{"formula": "RuCo", "sg": "P3m1", "case": "-1% biaxial strain in the (0001) plane", "xc": "r²SCAN", "remark": "doubtful", "energy relative to the unstrained cell [meV/atom]": 4.485, "mean in-plane stress, positive in tension [GPa]": -5.747}
{"formula": "ordered In0.5Ga0.5S", "sg": "R3m", "case": "+2% biaxial strain in the (0001) plane", "xc": "MACE-MPA-0+D3(BJ) (machine-learned potential)", "energy relative to the unstrained cell [meV/atom]": 6.103, "mean in-plane stress, positive in tension [GPa]": 1.920}
{"formula": "ZrPt2NiSi4", "sg": "Pm", "case": "+1.2% uniaxial strain along [001]", "xc": "PET-OMat-S (machine-learned potential)", "energy relative to the unstrained cell [meV/atom]": 0.640, "uniaxial stress, positive in tension [GPa]": 1.062}
{"formula": "Nb2AsP", "sg": "Imm2", "case": "+1% biaxial strain in the (100) plane", "xc": "MACE-MPA-0 (machine-learned potential)", "energy relative to the unstrained cell [meV/atom]": 3.386, "mean in-plane stress, positive in tension [GPa]": 3.208}
{"formula": "Hg3STe2", "sg": "P3m1", "case": "+0.75% uniaxial strain along [0001]", "xc": "GGA-PBEsol", "energy relative to the unstrained cell [meV/atom]": 0.297, "uniaxial stress, positive in tension [GPa]": 0.424}
{"formula": "BaMnPAs", "sg": "I4/mmm", "case": "+0.8% biaxial strain in the (110) plane", "xc": "PET-OMat-S (machine-learned potential)", "energy relative to the unstrained cell [meV/atom]": 1.301, "mean in-plane stress, positive in tension [GPa]": 1.133}
{"formula": "In2AlAs2Sb", "sg": "P3m1", "case": "-0.8% biaxial strain in the (0001) plane", "xc": "r²SCAN", "energy relative to the unstrained cell [meV/atom]": 1.375, "mean in-plane stress, positive in tension [GPa]": -0.956}
{"formula": "Sr3CdFe2O6", "sg": "C2/m", "case": "-0.8% biaxial strain in the (100) plane", "xc": "PET-OMat-S (machine-learned potential)", "energy relative to the unstrained cell [meV/atom]": 1.097, "mean in-plane stress, positive in tension [GPa]": -1.444}